DFT results

Pd$_2$AuZn$_6$ (10$\bar{1}$0) [P$\bar{6}$2m], 6.4 Å thick film by GGA-PBEsol => electron work function 4.65 eV
FeCu2In4 [Fmmm] by r²SCAN => net magnetization 0.30 μB/atom
geikielite (magnesium titanate) [R$\bar{3}$], C replacing O, 1 out of 24 by GGA-PBEsol => total magnetic moment per cell 2 Bohr magnetons, maximum local spin moment 0.990 Bohr magnetons
Sc2ZnAl3 [P63/mmc] by r²SCAN => lattice parameter a 5.344 Å, lattice constant c 8.532 Å